{"compound": "single Ru interstitial in amorphous SiO2 containing one OH group for every six Si atoms", "system": "charge state q = +1, electron chemical potential at midgap, average over the cells' most stable sites", "method": "DD-PBE0 on r2SCAN geometries", "remark": "not checked against measurements; the glass is a bond-switching model; this method may prefer other sites", "solution energy relative to a free Ru atom [eV]": -2.13}
{"compound": "amorphous SiO2 with 4.1 OH per nm²", "system": "reaction C7H18NO2Si* + H* → C3H9N + C4H10O2Si* at a full inhibitor layer of (3-aminopropyl)triethoxysilane (bound by APTES + H* → SiC7H18NO2* + C2H6O; 1.4 per nm²), 1.45 nm² cell", "method": "transition-state theory on ωB97M-V//r2SCAN+rVV10", "remark": "r2SCAN+rVV10 missed its lab check on layers' densities and losses; one patch of a glass that a learned potential made; the slab has a lower form", "log10 of the desorption rate constant of the gaseous product in s⁻¹ at 250 °C": 12.2}
{"compound": "β-Si3N4(0001) substrate with reactive-site densities of 6.0 NH2/nm² and 6.0 NH/nm²", "system": "reaction N-AlMe(OiPr)* + NH3 → N-Al(NH2)(OiPr)* + CH4 (co-reactant's ligand exchange; following N-H* + AlMe2(OiPr) → N-AlMe(OiPr)* + CH4; the grafted Al is bonded to one N and two NH2 of the surface), cell cross-section 1.50 nm² parallel to the surface", "method": "RPBE//r2SCAN+rVV10", "remark": "not checked against measurements", "binding energy before reaction (negative if bound) [eV]": -0.06, "reaction energy from separated reactants to separated products [eV]": -0.86, "E_rxn with the gaseous product still adsorbed, relative to the separated reactants [eV]": -0.77, "product desorption energy [eV]": -0.09}
{"compound": "clean Mo(110) surface", "system": "surface Mo atom (bonded to 10 Mo, and to C of the adsorbate; level with the adsorbate-free surface's top heavy atom; one of 2 alike) beside the adsorbed product of the step InMe3 → InMe2* + Me*, adsorbate coverage of 0.89 per nm²", "method": "PBEsol ΔSCF on r2SCAN+rVV10 geometries", "remark": "its lab check passed, but had no case like this; the product may have lower forms", "BE(Mo 3d5/2) relative to the Fermi edge with single-line experimental calibration [eV]": 227.72, "Mo 3d5/2 CLS relative to the substrate component [eV]": -0.18}
{"compound": "third transition state in the aqueous cleavage of the Si-N bond of Si(NH2)2(OH)-NHSiH3 (a cluster model of silicon nitride) by acid hydrolysis with H3O⁺", "system": "3 further explicit waters, etchant at 1 mol/L, associative path; at this point: Si-O forms", "method": "B3LYP-D4/C-PCM", "Si–N distance to the leaving group [Å]": 1.744, "absolute value of the imaginary frequency [cm⁻¹]": 97, "length of the forming Si–O bond [Å]": 2.413, "∠(incoming group···central atom–leaving group) [degrees]": 170}
{"compound": "isolated neutral Fe–Kr atom pair", "system": "energies in the center-of-mass system, collision at zero impact parameter, lowest state found", "method": "scalar-relativistic MP2", "remark": "not checked against measurements", "distance of closest approach at 30 eV [Å]": 1.298, "distance of closest approach at 100 eV [Å]": 1.021, "distance of closest approach at 300 eV [Å]": 0.800, "distance of closest approach at 1000 eV [Å]": 0.572, "distance of closest approach at 3000 eV [Å]": 0.3965}
{"compound": "aqueous conversion of [Ru(C2H3O3)(H2O)4]²⁺ (octahedral, doublet, ligand bound by 1 alcohol OH and 1 carboxyl O, protonated at coordinated alcohol O) to [Ru(C2H3O3)(H2O)5]²⁺ (octahedral, doublet, ligand bound by 1 alcohol O, protonated at carboxyl O)", "system": "balanced by liquid water; ligand, in any protonation state: glycolate", "method": "r2SCAN-D4/SMD//B3LYP-D4 with no outer waters", "remark": "not checked against measurements", "ΔG° at 25 °C [kJ/mol]": 9.5}
{"compound": "surface reaction of acac ligands with adsorbed HCOOH to adsorbed Hacac and HCOO on Rh(111)", "system": "Hacac: acetylacetone (enol), acac: acetylacetonate", "method": "rev-vdW-DF2", "remark": "not checked against measurements", "reaction energy at infinite separation of the adsorbed species [eV]": -0.51}